First-principles data

[r²SCAN] monoclinic F5SbZn (space group P21/c): valence-band hole effective mass at an angle of 14° to c = 1.6 m_e, effective mass of holes in the b direction = 4.8 m_e, effective mass of holes at 14° to the bc-plane normal = 7.9 m_e
[r2SCAN+rVV10] monoclinic BaCeCl8Na2 (space group P2/m): hole band mass in a direction inclined at 5° to [100] = 0.45 m_e, hole mass 5° off the ab-plane normal = 7.1 m_e
[r2SCAN+rVV10] RbLiTl2Cl8 (space group R32): ab-plane hole mass = 2.1 m_e, hole effective mass along the c axis = 5.8 m_e
[r²SCAN] KBrO4 (space group Pnma): effective mass of holes in the b direction = 6.4 m_e, hole effective mass along the c axis = 10 m_e, hole effective mass along the a axis = 28 m_e
[r2SCAN+rVV10] NaGaSn2Cl6 (space group R3): ab-plane hole mass = 1.5 m_e, hole effective mass along the c axis = 46 m_e
[r2SCAN+rVV10] hexagonal AcCl3 (space group P63/m): ab-plane hole mass = 3.5 m_e, hole effective mass along the c axis = 1.8 m_e
[r²SCAN] hexagonal B3Ba3F5O9Sr4 (space group P63mc): hole effective mass along the c axis = 16 m_e
[r²SCAN] tetragonal Cl2F2K2Zn (space group I4/mmm): ab-plane hole mass = 3.7 m_e, hole effective mass along the c axis = 14 m_e
[r2SCAN+rVV10] trigonal CsDyI6Pb (space group P312): ab-plane hole mass = 3.5 m_e, hole effective mass along the c axis = 5.2 m_e
[r²SCAN] CsAl3(Se2O5)3(SeO3)2 (space group P-62c): ab-plane hole mass = 8.2 m_e, hole effective mass along the c axis = 4.3 m_e
[r²SCAN] tetragonal AgF6V (space group P42/mcm): ab-plane hole mass = 3.6 m_e, hole effective mass along the c axis = 4.6 m_e
[r²SCAN] tetragonal BaF8Hg2 (space group I422): ab-plane hole mass = 46 m_e
[r2SCAN+rVV10] triclinic S6Sb2Tl2U (space group P-1): hole effective mass at 26° from [1−10] = 11 m_e, hole effective mass at 20° from [01−1] = 44 m_e
[r2SCAN+rVV10] monoclinic AgCl3CsNa (space group P21/m): effective mass of holes in the b direction = 1.4 m_e
[r²SCAN] triclinic As2Bi3NaO10 (space group P1): hole effective mass at 10° from [1−11] = 1.1 m_e, hole effective mass at 4° from [1−1−1] = 1.8 m_e, hole band mass in a direction inclined at 16° to [100] = 9.9 m_e
[r2SCAN+U+rVV10] rhombohedral Br8Co2CsLa (space group R-3): ab-plane hole mass = 3.9 m_e
[r2SCAN+rVV10] orthorhombic BaLiScTe3 (space group Cmcm): hole effective mass along the c axis = 0.21 m_e, hole effective mass along the a axis = 0.66 m_e, effective mass of holes in the b direction = 1.3 m_e
[r²SCAN] monoclinic K2O4Os (space group C2/m): valence-band hole effective mass at an angle of 5° to c = 9.5 m_e
[r2SCAN+U+rVV10] triclinic Cr2O5 (space group P-1): valence-band hole effective mass at an angle of 12° to c = 2.8 m_e, effective mass of holes at 14° to the bc-plane normal = 17 m_e, hole mass 4° off the (010) normal = 28 m_e
[r²SCAN] Rb2LiAlH6 (space group P-3m1): ab-plane hole mass = 1.8 m_e, hole effective mass along the c axis = 0.75 m_e
[r²SCAN] RbLi2Be2H7 (space group Pnma): hole effective mass along the a axis = 1.4 m_e, effective mass of holes in the b direction = 2.5 m_e, hole effective mass along the c axis = 2.9 m_e
[r2SCAN+rVV10] monoclinic ordered Sr2PBr0.5Cl0.5 (space group P2/m): effective mass of holes in the b direction = 1.9 m_e, effective mass of holes at 9° to the bc-plane normal = 4.0 m_e, valence-band hole effective mass at an angle of 9° to c = 6.6 m_e
[r²SCAN] trigonal AgCrH6Rb2 (space group P-3m1): ab-plane hole mass = 4.2 m_e, hole effective mass along the c axis = 1.4 m_e
[r²SCAN] monoclinic LaO6ScTc (space group C2): hole effective mass at 13° from [10−1] = 7.8 m_e, effective mass of holes in the b direction = 15 m_e, hole effective mass at 28° from [101] = 18 m_e